Simulation summary

Formula	Case	experiment	Theory	Result
ordered zincblende In₀.₅Ga₀.₅As	interstitial potassium (Kᵢ) diffusion, q=+1	-	r²SCAN	migration barrier (in all three dimensions) 1.04 eV; upper bound on the migration barrier (within the (0 0 1) plane) 1.07 eV
Cu	vacancy-mediated niobium diffusion on the copper sublattice	Cu (phase not stated): activation energy of diffusion 251.2 kJ/mol (for Nb, 1080 to 1179 K, radiotracer)	r²SCAN	migration barrier (in all three dimensions) 0.72 eV; top of the highest hop in which the guest moves 0.60 eV; activation energy of diffusion 1.80 eV; vacancy formation energy 1.18 eV; solute-vacancy binding energy (positive if they attract) 0.10 eV
4H-SiC	interstitial phosphorus (Pᵢ) diffusion, q=-1	-	HSE	migration barrier (within the (0 0 1) plane) 1.40 eV
zincblende BN	interstitial sodium (Naᵢ) diffusion, q=+1	-	r²SCAN	migration barrier (in all three dimensions) 1.76 eV